tetragonal SmPtSi (I41md, #109) by r2SCAN -> volume 20.8 A^3/atom
tetragonal Mn4Fe2Ga3 (I4/mmm, #139) by r2SCAN -> shear modulus μ 37 GPa, Young's modulus E 98 GPa